DFT results

Crystal & Space group & Case & Method & Result & measured \\
\hline
kawazulite (Bi2Te2Se) & - & - & r2SCAN+D4 & ρ_calc 7.48 g cm⁻³; decomposition energy (negative if stable) -12 meV per atom & density = 8.08 g/cm³ (kawazulite, calculated from X-ray cell) \\
cubic Pt3LaS4 & #223 & - & r2SCAN meta-GGA & ρ_calc 9.28 g cm⁻³; cohesive energy Ec 5.18 eV atom⁻¹; DOS(EF) 0.452 per eV per atom & - \\
orthorhombic Fe2RbF7 & #26 & transition: Néel & r2SCAN+U fit to orders, Monte Carlo & Néel temperature from energy mapping 264 K & - \\
monoclinic Co2Cs2O5 & #15 & element: Co & PBEsol+U+V & mean Hubbard parameter U from linear-response calculations 7.56 eV; linear-response inter-site V averaged over the ligands 1.75 eV; fraction of d character at the top of the valence band in PBEsol+U+V 10 % & - \\
AlB2-type titanium diboride & - & - & DFT (PBE) & incompressibility 253 GPa & bulk modulus = 246 GPa (ceramic, average over several tests, plate impact tests) \\
monoclinic Fe2Ni3Li2O7 & #8 & - & r2SCAN+U & V/N 9 A^3/atom & - \\
trigonal BiSn2K2Sb & #156 & - & HSE06 hybrid DFT & ΔEf -0.3 eV atom⁻¹ & - \\
Be4Cl3F5 & P1 & - & HSE06 hybrid DFT & calculated minimum direct energy gap 8.02 eV & - \\
Ni2Be3Si & P-3m1 & - & DFT (PBE) & magnetization M 0.0 μ_B/atom & - \\
triclinic TcNbPbNaO6 & #1 & - & r2SCAN+rVV10 & V/N 12 A^3/atom & - \\
trigonal V2Zn2Cu3O10 & #164 & - & r2SCAN meta-GGA & magnetization M 0.0 μ_B/atom & - \\
CdUF6 & P-6 & - & r2SCAN meta-GGA & V/N 14 A^3/atom & - \\
monoclinic CoFeAs4 & #10 & - & r2SCAN meta-GGA & magnetization M 0.0 μ_B/atom & - \\
monoclinic Cs2SiTe3 & #12 & - & DFT (PBE) & calculated bandgap energy 1.2 eV & - \\
monoclinic Bi3TeSe2F3 & #8 & - & r2SCAN+rVV10 & V/N 25 A^3/atom & - \\
orthorhombic La3NS3 & #62 & - & DD-r2SCANH with spin-orbit coupling & calculated bandgap energy 2.5 eV & - \\